First-principles data

HSE06 run on wurtzite GaN (P6_3mc), Sn(Ga)-V(Ga) associate, charge 0, spin 1, about Cs symmetry, nucleus: N with 3 Ga at 1.92 to 1.93 Å, with the most spin, mean of 2 alike finished: isotropic ¹⁴N hfcc = 18.6 MHz, ¹⁴N anisotropic hyperfine constant b (A∥ = a + 2b) = 19.5 MHz, C_Q(¹⁴N) = 4.25 MHz, nuclear quadrupole coupling asymmetry η = 0.03, N↑ − N↓ in the atom's Voronoi cell = 0.861 electrons, atomic s spin population ρ_s (PAW sphere) = 0.024 electrons